gaseous Hf(allyl)(NMe2)3⁻, doublet, anion of: (allyl)tris(dimethylamido)hafnium; ωB97X-D3(BJ); Hirshfeld charge on Hf 0.64 e; Hirshfeld fragment charge q(allyl) -0.61 e; lowest net charge (Hirshfeld) on an individual dimethylamide ligand -0.36 e; highest charge on one dimethylamino ligand from Hirshfeld population analysis -0.31 e; Hirshfeld atomic spin population of hafnium 0.28; Hirshfeld spin population of the prop-2-en-1-yl ligand 0.63